r2SCAN on r2SCAN+rVV10 geometries run on amorphous SiO2 (densified), one Ar atom, at one cell's lowest site, centred 2.76 Å from the nearest atom of the undisturbed glass, closest contact Ar to O 2.88 Å (remark: not checked against measurements; the glass is a bond-switching model) finished: solution energy (from the free gas, negative if bound) = 0.29 eV
a mean-field microkinetic model on rev-vdW-DF2 (worse than guessing on published processes) run on Mo growth on Mo(110) by thermal ALD with (EtCp)2MoH2 as the precursor followed by HCOOH as the co-reactant, doses: 10 Pa for 2 s then 100 Pa for 10 s, with 5 s purges (remark: this model missed its lab check; the precursor already loosens a ligand as it lands; the model has no sink for the precursor's carbon, so any that stays limits growth; saturation is unsure, as dense layers rebuild the surface; no growth of Mo, with solid C favoured; that may be false, as this functional puts deposition too far uphill; deposition starts late, within 200 more cycles) finished: net Mo growth per cycle (400 °C) = 0.00 atoms/nm²
DFT-r2SCAN run on cuprite (Cu2O), interstitial molybdenum (remark: this charge state isn't settled) finished: distance from the Mo atom to its nearest neighbour, O (charge +3) = 1.91 Å, distance from the Mo atom to its nearest neighbour, O (charge +1) = 1.89 Å, distance from the Mo atom to its nearest neighbour, O (charge 0) = 1.86 Å
r2SCAN+rVV10 run on a free-standing (111) film of 5 cation layers cut from polar orthorhombic (Pca21) HfO2, polar axis c, with 6 H2O taken up on each face per 45 Å² cell (remark: not checked against measurements) finished: spacing between cation layers 1 and 2 (counted from the polarization's positive face) = 2.965 Å, spacing between cation layers 2 and 3 (counted from the polarization's positive face) = 2.962 Å, spacing between cation layers 3 and 4 (counted from the polarization's positive face) = 2.959 Å, spacing between cation layers 4 and 5 (counted from the polarization's positive face) = 2.950 Å
DFT-r2SCAN run on amorphous InGaZnO4 with a low mass density of 5.24 g cm⁻³, O atom (bonded to 1 In, 1 Ga and 1 Zn; 2.64 Å from the defect) at interstitial H (charge -1; as a hydroxyl; nearest metals Ga at 2.4 Å, Zn at 2.8 Å, In at 2.9 Å, Ga at 3.0 Å and Ga at 3.2 Å) (remark: such values missed their lab check; a learned potential made the glass; it may ionize in a larger cell; metals trap two of the electrons, and in HSE06 such forms are almost never as stable as charge +1; includes a lasting rearrangement of the glass) finished: quadrupole coupling C_Q of ¹⁷O = 4.93 MHz, field-gradient asymmetry η = 0.33
transition-state theory on r2SCAN+rVV10 run on bare ruthenium(0001), tricarbonyl(trimethylenemethane)ruthenium adsorbed on a full inhibitor layer of butylphosphonic acid (bound by BuPO3H2 → PC4H10O3* + ½ H2; 5.7 per nm²), 1.57 nm² cell (remark: not checked against measurements; the reference layer relaxed to a lower form; with estimated vibrations) finished: log10 of the rate constant of molecular desorption in s⁻¹ (150 °C) = 12.8
r2SCAN ΔSCF run on TiN(001)/m-HfO2(010)/TiN(001) stack with 7.5 extra O atoms per nm², O atom (bonded to 4 Ti at 2.00 to 2.31 Å; 0.3 Å from the defect's centre; 0.3 Å into the electrode from the electrode's outer plane) at an N vacancy (in the electrode's outer plane) in a stack (remark: atoms' shifts narrowly missed their lab check; one small model of the interface; includes a wider rearrangement of the stack; atoms move off their sites) finished: core-level O 1s binding energy (from the Fermi level, calibrated to one measured line) = 530.21 eV
transition-state theory on rev-vdW-DF2//r2SCAN+rVV10 run on bare tungsten(110), reaction Hf(OtBu)4 → C16H35HfO4* + H* (by C-H scission; Hf(OtBu)4 = tetrakis(tert-butoxo)hafnium) at a full inhibitor layer of butylphosphonic acid (bound by BuPO3H2 → PC4H10O3* + ½ H2; 5.4 per nm²), less one molecule per cell,, 1.48 nm² cell, gas at 10 Pa (remark: not checked against measurements; from a constrained structure, not a true saddle; the final products' energy is unknown; the reference layer relaxed to a lower form; with estimated vibrations) finished: log10 of the net rate per site in s⁻¹, ignoring competing reactions (150 °C) = -57.6, log10 of the net rate per site in s⁻¹, ignoring competing reactions (250 °C) = -48.0, log10 of the net rate per site in s⁻¹, ignoring competing reactions (350 °C) = -41.5
r2SCAN ΔSCF on r2SCAN+rVV10 geometries run on clean C54 TiSi2(001) surface, surface Ti atom (bonded to H and 8 Si, and to C and Zn of the adsorbate; 0.1 Å above the adsorbate-free surface's top heavy atom; one of 2 alike) beside intact adsorbed ZnEt2, coverage 0.64 per nm² (remark: its lab check passed, but had no case like this; the thin slab distorts; the surface is metastable, as it has a lower form) finished: core-level Ti 2p3/2 binding-energy shift (relative to the substrate's own line) = 0.73 eV, initial-state part of the Ti 2p3/2 shift (relative to the substrate's own line) = 1.11 eV, final-state (screening) part of the Ti 2p3/2 shift (relative to the substrate's own line) = -0.38 eV
PBE0-D3(BJ)//ωB97X-D3(BJ) run on gas-phase dissociative ionization e⁻ + SiH2(iBu) → SiH(iBu)⁺ + H + 2 e⁻ (remark: not checked against measurements) finished: thermochemical threshold energy at 0 K = 10.50 eV
DFT-r2SCAN run on fcc Ir [Fm-3m], interstitial H, in the lowest form on its migration path (remark: the same calculation in PBEsol missed its lab check) finished: isotropic principal value of the elastic dipole (positive if it expands the crystal) = 6.1 eV
transition-state theory on HSE06-D3(BJ)//r2SCAN+rVV10 run on fluorinated In2O3(111) surface of the bixbyite phase at a F coverage of 3.4 nm⁻², ligand transfer F* + HCl → Cl* + HF, which hands Cl to a top In atom (originally bonded to 3 O and 3 F), 1.78 nm² cell (remark: r2SCAN+rVV10 missed its lab check on barriers; a barrierless path may exist) finished: log10 of the rate of crossing the barrier in s⁻¹ (from the gas at 1 Torr, per free site, 150 °C) = 0.7, log10 of the rate of crossing the barrier in s⁻¹ (from the gas at 1 Torr, per free site, 250 °C) = 1.1, log10 of the rate of crossing the barrier in s⁻¹ (from the gas at 1 Torr, per free site, 350 °C) = 1.3, log10 of the rate constant of crossing the barrier in s⁻¹ (from the adsorbed state, 150 °C) = 7.5, log10 of the rate constant of crossing the barrier in s⁻¹ (from the adsorbed state, 250 °C) = 8.2, log10 of the rate constant of crossing the barrier in s⁻¹ (from the adsorbed state, 350 °C) = 8.7